Calculated properties

crystal & space group & system & theory & remark & result \\
\hline
rock-salt titanium mononitride & - & neutral native N interstitial (N_{i}), 32-atom supercell, N-rich conditions & GGA-PBEsol & - & E_f 4.7 eV \\
GaSbSe2Te & R3m & Pb dopant on a Sb site (Pb_{Sb}), 1/7 substitution & PBE+D3 & - & mean density of states in a window of roughly ±0.4 eV centred on EF 0.182 states/eV per atom \\
Bi6Sb2SeS11 & - & sheet & GGA-PBEsol & - & mixing energy relative to isostructural Bi3SbSe6 and Bi3SbS6 sheets 6.147 meV atom⁻¹ \\
zinc-blende aluminium phosphide & - & - & PET-OMAD-S (machine-learned potential) & - & volume per atom 20 Å^3/atom \\
Ge2NbSi2TaTi2 & Pmm2 & - & PW91 & doubtful: it includes the strain energy of another functional's geometry & enthalpy of mixing ΔH_mix from the Pmmn end members TiNbSiGe and TiTaSiGe -0.335 meV atom⁻¹ \\
HfN2Ti & P4/mmm & neutral native N interstitial (N_{i}), 32-site supercell & r²SCAN & - & mean density of states in a window of roughly ±0.4 eV centred on EF 0.353 states/eV per atom \\
N3V2Zr & P-3m1 & (10-10)-oriented surface, d_slab = 10.4 Å & MACE-MPA-0 (machine-learned potential) & - & surface energy per unit area 1.5 J m⁻² \\
lautite (CuAsS) & Pnma & (010) surface, 7.5 Å film & GGA-PBEsol & - & surface energy per unit area 0.5 J m⁻² \\
cadmium metal (Cd) & I4/mmm & (001)-oriented surface, d_slab = 13.1 Å & r²SCAN & - & mean density of states in a window of roughly ±0.2 eV centred on EF 0.430 states/eV per atom \\
C2HfSi & P63mc & (11-20)-oriented surface, d_slab = 8.3 Å & GGA-PBE & - & E_vac − E_VBM 3.8 eV \\
AlGaN2 & Cm & (010)-oriented surface, d_slab = 7.9 Å & PBE+D3 & - & electron affinity (EA) 3.5 eV \\
BrCl5Cs6 & Cmmm & neutral missing Cl atom (V_{Cl}) (site 2 of 3), 24-site supercell & GGA-PBEsol & doubtful & M_tot per cell 1 μB \\